Calculated properties

When In₂CrSnBr₆ (P-1, no. 2) is calculated with r2SCAN+U+rVV10, the electric field gradient (EFG) V_zz at tin nuclei is -9.81 ×10²¹ V/m² and the EFG asymmetry parameter η at the Sn site is 0.81.
When RbTl₂F₃ (Pmc2₁, no. 26) is calculated with r2SCAN+rVV10, the hull distance is 37 meV per atom, the cohesive energy E_c is 3.56 eV per atom, the density is 7.33 g/cc and the formation energy per atom including spin-orbit coupling is -2.141 eV per atom.
When PbV₂Cl₆ (P-31m, no. 162) is calculated with r2SCAN+U+rVV10, the abs(m_spin) on V (SOC) is 2.47 μ_B.
We ran r2SCAN meta-GGA on CaZn₂(PO₄)₂ (calcium zinc phosphate) (P-1, no. 2) and found that its r2SCAN E_g w/o SOC is 4.61 eV.